DFT results

* monoclinic ordered LiI₀.₄Br₀.₆ in C2/m: r2SCAN+D4 (remark: without LO-TO splitting) highest optical phonon frequency at Γ 318 1/cm
* Hf2P3Se in P4mm: DFT (r2SCAN) volume per atom 17.2 A^3/atom
* cubic intermetallic ScZrPt₂ in Fm3̄m, compare: mixture: DFT-LDA V_LDA 17.37 A^3/atom, LDA formation energy -1.079 eV atom⁻¹
* trigonal hafnium selenide (Hf₂Se) in P3̄m1: DFT (r2SCAN) heat of formation -0.86 eV atom⁻¹
* orthorhombic intermetallic CaAl in Cmcm: r2SCAN, for the best-conducting or the mean polarisation (remark: above a zero of ε1 at 4.22 eV that is too damped to count) lowest plasmon excitation energy (polarization-averaged or polarized along the best-conducting direction) 11.71 eV
* triclinic SrNaB₅O₉ in P1: r2SCAN+rVV10 heat of formation -2.69 eV atom⁻¹
* HoAu3 in Pmmn: PBEsol, harmonic PBEsol average force constant of gold 84 N/m
* orthorhombic intermetallic PrIr₂Be₂ in Fddd: DFT (r2SCAN) heat of formation -0.63 eV atom⁻¹